DFT results

| Formula | Case | Functional | Remark | Initial-state O 1s core-level binding energy shift relative to the O average in the defect-free film [eV] | Initial-state O 1s core-level shift (CLS) from the same atom's binding energy in the pristine structure [eV] |
|---|---|---|---|---|---|
| InGaZnO₄ (amorphous, low density, 5.24 g/cm³) | O atom (bonded to 3 In; 3.97 Å from the defect) at interstitial H (charge -1; as a hydroxyl; nearest metals Zn at 2.4 Å, In at 2.6 Å, In at 3.0 Å, Ga at 3.2 Å and Ga at 3.2 Å) | DFT-r2SCAN | not checked against measurements; a learned potential made the glass; metals trap two of the electrons, and in HSE06 such forms are almost never as stable as charge +1; includes a lasting rearrangement of the glass; without the cell's charged background, about 0.2 eV higher per unit of positive charge; with the core hole its sign may differ | -0.32 | -0.32 |